1. bare Ru(0001), reaction Ru(tmm)(CO)3 → Ru(tmm)(CO)2* + CO* (Ru(tmm)(CO)3 = tricarbonyl(trimethylenemethane)ruthenium) at a full inhibitor layer of butylsilane (bound by SiH3(nBu) → SiC4H10* + H2; 6.3 per nm²), 1.57 nm² cell: rev-vdW-DF2//r2SCAN+rVV10 (remark: not checked against measurements; from a constrained structure, not a true saddle; other bonds change too; the inhibitors move aside, over an unknown barrier; the reference layer relaxed to a lower form) ETS − E(separated reactants) 6.79 eV, energy barrier with respect to the adsorbed state 7.10 eV, transition-state energy difference between the inhibited and uninhibited surfaces (inhibited − uninhibited, each at its best site) 10.13 eV
2. clean Cu(111), bis(hexafluoroacetylacetonato)copper adsorbed on a full inhibitor layer of butanethiol (bound by BuSH → C4H9S* + ½ H2; 6.1 per nm²), less one molecule per cell,, in-plane cell area 1.48 nm²: r2SCAN+rVV10 (remark: not checked against measurements; the adsorbed precursor is ionized, so this holds only at about one per cell) molecular E_ads, negative for exothermic adsorption -1.15 eV
3. a-SiO2 with a surface OH coverage of 4.1 per nm², reaction C10H23Si* + H2O → C10H24OSi + H* at a full inhibitor layer of (dimethylamino)dimethyl(octyl)silane (bound by SiMe2(nOct)(NMe2) + H* → SiC10H23* + C2H7N; 2.8 per nm²), 1.45 nm² surface unit cell, gas-phase pressure of 10 Pa: transition-state theory on optB88-vdW//r2SCAN+rVV10 (remark: r2SCAN+rVV10 missed its lab check on layers' densities and losses; one patch of a glass that a learned potential made; the reference surface relaxed to a lower form; the slab has a lower form) Arrhenius activation energy at 250 °C, relative to the adsorbed state 1.07 eV, log10(k/s⁻¹) from the adsorbed state at 250 °C -0.4, base-10 logarithm of the reverse rate coefficient in s⁻¹ at 250 °C 1.9, activation energy from the local Arrhenius slope for gaseous product desorption at 250 °C 1.71 eV, log10 k_des (k_des in s⁻¹) for the gaseous product at 250 °C 3.0, log10 of the probability of reaction per gas-surface collision at 250 °C -12.5
4. hydroxyl-covered (-111) face of monoclinic-phase HfO2 with 2.3 singly coordinated and 2.3 bridging OH species per nm², reaction Ru(tmm)(CO)3 → Ru(tmm)(CO)2* + CO (Ru(tmm)(CO)3 = tricarbonyl(trimethylenemethane)ruthenium), 1.31 nm² surface unit cell, gas-phase pressure of 10 Pa: transition-state theory on ωB97M-V//r2SCAN+rVV10 (remark: r2SCAN+rVV10 missed its lab check on sticking probabilities) Arrhenius activation energy at 250 °C, relative to the adsorbed state 1.50 eV, log10(k/s⁻¹) from the adsorbed state at 250 °C -1.4, base-10 logarithm of the reverse rate coefficient in s⁻¹ at 250 °C 8.6, log10 of the probability of reaction per gas-surface collision at 250 °C -11.1
5. bare TiN(100), bis(ethylcyclopentadienyl)ruthenium adsorbed on a full inhibitor layer of butanoic acid (bound by nPrCOOH → C4H7O2* + ½ H2; 5.6 per nm²), 1.78 nm² cell, gas at 10 Pa: transition-state theory on rev-vdW-DF2//r2SCAN+rVV10 (remark: not checked against measurements; with estimated vibrations) log10 of the equilibrium site occupancy (fraction of sites) by the intact molecule at 250 °C, neglecting reactions -10.2
6. clean W(110), reaction [C5H7O2]* + Hf(MeCp)2Me2 → Me* + [C5H7O2]Hf(MeCp)2Me* (Hf(MeCp)2Me2 = dimethylbis(methylcyclopentadienyl)hafnium) at a full inhibitor layer of acetylacetone (enol) (bound by Hacac → C5H7O2* + ½ H2; 2.7 per nm²), 1.48 nm² surface unit cell, gas-phase pressure of 10 Pa: transition-state theory on optB88-vdW//r2SCAN+rVV10 (remark: not checked against measurements; a higher saddle may lie on the way; an unconfirmed saddle; the product can fall back, so it assumes a further step that takes 1 s; with estimated vibrations) log10(net TOF / s⁻¹) at 150 °C, without competing reactions -21.0, log10(net TOF / s⁻¹) at 250 °C, without competing reactions -17.6, log10(net TOF / s⁻¹) at 350 °C, without competing reactions -16.6
7. distorted cubic TaN(100), bare, reaction Hf(NMe2)4 → Hf(NMe2)3* + NMe2* (Hf(NMe2)4 = tetrakis(dimethylamido)hafnium) at a full inhibitor layer of ethanol (bound by EtOH → C2H5O* + ½ H2; 7.8 per nm²), less one molecule per cell,, 1.54 nm² surface unit cell, gas-phase pressure of 10 Pa: transition-state theory on r2SCAN+rVV10 (remark: not checked against measurements; a structure isn't fully relaxed; from a constrained structure, not a true saddle; its electronic state is in doubt; the ideal slab's distortion is peculiar to this cell; the inhibitors move aside, over an unknown barrier; with estimated vibrations) log10 A (s⁻¹), reaction from the adsorbed state, 250 °C 8.4, log10(k/s⁻¹) from the adsorbed state at 250 °C -28.2
8. amorphous MoO3 with 4.1 OH per nm² (a model of molybdenum's native oxide), reaction Ru(tmm)(CO)3 → Ru(tmm)(CO)2* + CO (Ru(tmm)(CO)3 = tricarbonyl(trimethylenemethane)ruthenium) at a full inhibitor layer of aniline (bound by aniline + OH* → C6H6N* + H2O; 2.7 per nm²), 1.46 nm² cell: r2SCAN+rVV10 (remark: not checked against measurements; a structure isn't fully relaxed; one patch of a glass that a learned potential made) overall reaction energy, separated reactants to separated products 0.85 eV
9. amorphous Al2O3 with 7.2 OH per nm², carrying the product of O-H* + RuCpEt(CO)2 → O-RuEt(CO)2* + CpH, H2 adsorbed, 1.11 nm² surface unit cell, gas-phase pressure of 10 Pa: transition-state theory on rev-vdW-DF2//r2SCAN+rVV10 (remark: not checked against measurements; one patch of a glass that a learned potential made; the precursor's own reaction is doubtful; the slab has a lower form) log10 of the equilibrium site occupancy (fraction of sites) by the intact molecule at 250 °C, neglecting reactions -7.5
10. clean Pt(111), reaction Hf(OiPr)4 → C12H27HfO4* + H* (by C-H scission; Hf(OiPr)4 = tetraisopropoxohafnium), in-plane cell area 1.67 nm²: rev-vdW-DF2//r2SCAN+rVV10 (remark: r2SCAN+rVV10 missed its lab check on barriers; its electronic state is in doubt) energy barrier with respect to the adsorbed state 0.37 eV, ETS − E(separated reactants) -1.91 eV
11. clean Mo(110), reaction C2H5O* → C2H4O + H* at a full inhibitor layer of ethanol (bound by EtOH → C2H5O* + ½ H2; 5.9 per nm²), in-plane cell area 1.54 nm²: r2SCAN+rVV10 Bader charge on the reacting C atom in the transition state 0.39 e, Bader charge on the reacting O atom in the transition state -1.21 e, Bader charge on the reacting H atom in the transition state -0.19 e